With the Boltzmann equation for a metal (r2SCAN, scaled by Ziman's formula, with PBEsol's spin-orbit correction), we obtain for TaW₃ (Fm3̄m) (spin-orbit: if heavy) a phonon-limited resistivity at 77 K by Ziman's formula in r2SCAN, with any correction for spin-orbit coupling of 0.67 μΩ cm. With the Boltzmann equation for a metal (r2SCAN, scaled by Ziman's formula, with PBEsol's spin-orbit correction), we obtain for LuYGeAs (R3m) (spin-orbit: if heavy) a phonon-limited resistivity at 77 K by Ziman's formula in r2SCAN, with any correction for spin-orbit coupling of 6.39 μΩ cm. With the Boltzmann equation for a metal (r2SCAN, scaled by Ziman's formula, with PBEsol's spin-orbit correction), we obtain for Na2ScIn3Te6 (P-3m1) a phonon-limited resistivity at 77 K by Ziman's formula in r2SCAN, with any correction for spin-orbit coupling of 13.58 μΩ cm. With the Boltzmann equation for a metal (r2SCAN, scaled by Ziman's formula, with PBEsol's spin-orbit correction), we obtain for HfNb₂C₃ (P3̄m1) (spin-orbit: if heavy) a phonon-limited resistivity at 77 K by Ziman's formula in r2SCAN, with any correction for spin-orbit coupling of 3.25 μΩ cm. With the Boltzmann equation for a metal (r2SCAN, scaled by Ziman's formula, with PBEsol's spin-orbit correction), we obtain for MgCu₂Sn (P6₃/mmc) (spin-orbit: if heavy) a phonon-limited resistivity at 77 K by Ziman's formula in r2SCAN, with any correction for spin-orbit coupling of 2.50 μΩ cm. Calculations on Pt₂Ag₅H₄ (Cmmm) (spin-orbit: if heavy) with the Boltzmann equation for a metal (r2SCAN, scaled by Ziman's formula, with PBEsol's spin-orbit correction) yield a phonon-limited resistivity at 77 K by Ziman's formula in r2SCAN, with any correction for spin-orbit coupling of 1.09 μΩ cm. With the Boltzmann equation for a metal (r2SCAN, scaled by Ziman's formula, with PBEsol's spin-orbit correction), we obtain for Y4Sb3Te5 (Pmm2) a phonon-limited resistivity at 77 K by Ziman's formula in r2SCAN, with any correction for spin-orbit coupling of 4.44 μΩ cm. Calculations on ThB₂C (R3̄m) (spin-orbit: if heavy) with the Boltzmann equation for a metal (r2SCAN, scaled by Ziman's formula, with PBEsol's spin-orbit correction) yield a phonon-limited resistivity at 77 K by Ziman's formula in r2SCAN, with any correction for spin-orbit coupling of 1.53 μΩ cm. With the Boltzmann equation for a metal (r2SCAN, scaled by Ziman's formula, with PBEsol's spin-orbit correction), we obtain for Y₅Ir₂Si (I4/mcm) (spin-orbit: if heavy) a phonon-limited resistivity at 77 K by Ziman's formula in r2SCAN, with any correction for spin-orbit coupling of 52.00 μΩ cm. With the Boltzmann equation for a metal (r2SCAN, scaled by Ziman's formula, with PBEsol's spin-orbit correction), we obtain for ZrPdPt₂ (Cmcm) (spin-orbit: if heavy) a phonon-limited resistivity at 77 K by Ziman's formula in r2SCAN, with any correction for spin-orbit coupling of 4.52 μΩ cm. Calculations on NiPt₂Sn₄ (R3̄m) (spin-orbit: if heavy) with the Boltzmann equation for a metal (r2SCAN, scaled by Ziman's formula, with PBEsol's spin-orbit correction) yield a phonon-limited resistivity at 77 K by Ziman's formula in r2SCAN, with any correction for spin-orbit coupling of 2.14 μΩ cm. With the Boltzmann equation for a metal (r2SCAN, scaled by Ziman's formula, with PBEsol's spin-orbit correction), we obtain for CsIr₂As₂ (I4/mmm) (spin-orbit: if heavy) a phonon-limited resistivity at 77 K by Ziman's formula in r2SCAN, with any correction for spin-orbit coupling of 5.38 μΩ cm. With the Boltzmann equation for a metal (r2SCAN, scaled by Ziman's formula, with PBEsol's spin-orbit correction), we obtain for ReB2-type WB₂ (spin-orbit: if heavy) a phonon-limited resistivity at 77 K by Ziman's formula in r2SCAN, with any correction for spin-orbit coupling of 1.26 μΩ cm. With the Boltzmann equation for a metal (r2SCAN, scaled by Ziman's formula, with PBEsol's spin-orbit correction), we obtain for Ca₇LuPd₈ (Pm3̄m) (spin-orbit: if heavy) a phonon-limited resistivity at 77 K by Ziman's formula in r2SCAN, with any correction for spin-orbit coupling of 2.03 μΩ cm. Calculations on Pd₅Ag₃Au₄ (Pmm2) with the Boltzmann equation for a metal (r2SCAN, scaled by Ziman's formula, with PBEsol's spin-orbit correction) yield a phonon-limited resistivity at 77 K by Ziman's formula in r2SCAN, with any correction for spin-orbit coupling of 0.78 μΩ cm. With the Boltzmann equation for a metal (r2SCAN, scaled by Ziman's formula, with PBEsol's spin-orbit correction), we obtain for Ag2CuSbTe4 (I-42m) a phonon-limited resistivity at 77 K by Ziman's formula in r2SCAN, with any correction for spin-orbit coupling of 30.19 μΩ cm.